Computed values

Compound, Symmetry, System, Functional, Remark, Isotropic hfcc a(³¹P) [MHz], Axial hyperfine parameter b of phosphorus-31 (with A∥ = a + 2b) [MHz]
zinc-blende GaP, #216, "Si–vacancy defect pair (Si_Ga–V_P), charge +1, spin 1/2, about Cs symmetry, nucleus: P with 4 Ga at 2.35 to 2.38 Å, 5.89 Å from the atom with the most spin, mean of 2 alike", DD-PBE0 on HSE06 geometries, this charge is never the stable one; the isotropic part lacks core polarization, 76.9, 14.2
cubic InP, #216, "O–O defect pair (O_P–O_P), charge +1, spin 1/2, about Cs symmetry, nucleus: P with 4 In at 2.55 to 2.62 Å, 2.62 Å from the atom with the most spin, mean of 2 alike", DD-PBE0 on HSE06 geometries, this charge is never the stable one; the isotropic part lacks core polarization, 143, 36.4